First-principles data

When CrVO4 (#113) (under biaxial strain of +2.4% in the (100) plane, other dimensions fixed) is calculated with DFT (PBE), the average nearest-neighbour interatomic distance is 1.906 Å, the shortest center-to-vertex distance in the Cr coordination polyhedron is 1.957 Å and the maximum distance from Cr to its first-shell neighbors is 2.004 Å.
When LaYAl2O6 (R32) (-2.4% biaxial strain in the (0001) plane, other dimensions held) is calculated with DFT (PBE), the average nearest-neighbour interatomic distance is 1.969 Å, the shortest center-to-vertex distance in the Al coordination polyhedron is 1.873 Å and the maximum distance from Al to its first-shell neighbors is 1.893 Å.